Simulation summary

| formula | case | theory | remark | result |
|---|---|---|---|---|
| pristine RuO2(110) | ordered monolayer of the thiol C4H10S (R-SH → RS* + H*, R = butyl, H* on a surface anion), 5.1 molecules per square nanometre, with 2 in the computational cell | r2SCAN+rVV10 on rev-vdW-DF2 geometries | this kind of calculation missed its lab check; r2SCAN+rVV10's magnetism here may be an artefact; such changes were mostly too negative; without spin, though the layer may be magnetic | work function shift ΔΦ on coating -2.23 eV |
| dissociation of adsorbed AlClF2 into AlF2* and Cl* on Al-terminated NiAl(100) | - | optB88-vdW//rev-vdW-DF2 | this method puts whole depositions too far uphill | ΔE of reaction with adsorbates at infinite separation 0.03 eV |